## CrNi₂Te₃ in P2₁/m
r2SCAN+rVV10 results
area-normalized exfoliation energy: 24.93 meV Å⁻²

## TbB in R-3m
r2SCAN+rVV10 results
area-normalized exfoliation energy: 123.48 meV Å⁻²

## MoCoTeO₆ in P2₁2₁2
r2SCAN+U+rVV10 results
area-normalized exfoliation energy: 34.2 meV Å⁻²

## CdI2-type TiTe₂
vdW-DF-cx results
area-normalized exfoliation energy: 29.4 meV Å⁻²

## 1T-TaTe₂ in P-3m1
r2SCAN+D4 results
area-normalized exfoliation energy: 18.9 meV Å⁻²

## Ni₅AsSe₂ in I4/mmm
r2SCAN+rVV10 results
area-normalized exfoliation energy: 31.9 meV Å⁻²
exfoliation energy per unit area without the van der Waals term: 8.87 meV Å⁻²

## Nb₃Te₂ in I4/mmm
r2SCAN+rVV10 results
area-normalized exfoliation energy: 29.2 meV Å⁻²
exfoliation energy per unit area without the van der Waals term: 7.39 meV Å⁻²

## ZrS₃ in P2₁/m
r2SCAN+D4 results
area-normalized exfoliation energy: 16.1 meV Å⁻²
exfoliation energy per unit area without the van der Waals term: 5.08 meV Å⁻²

## Bi₂GeS₄ in R-3m
r2SCAN+rVV10 results
area-normalized exfoliation energy: 17.7 meV Å⁻²
exfoliation energy per unit area without the van der Waals term: 2.91 meV Å⁻²

## molybdenite (MoS₂) in P6₃/mmc
r2SCAN+rVV10 results
area-normalized exfoliation energy: 22.8 meV Å⁻²
exfoliation energy per unit area without the van der Waals term: 3.58 meV Å⁻²

## Nb₂Te in P4/nmm
r2SCAN+D4 results
area-normalized exfoliation energy: 24.4 meV Å⁻²
exfoliation energy per unit area without the van der Waals term: 9.05 meV Å⁻²

## NbS3-I in P-1
r2SCAN+D4 results
area-normalized exfoliation energy: 16.9 meV Å⁻²
exfoliation energy per unit area without the van der Waals term: 4.2 meV Å⁻²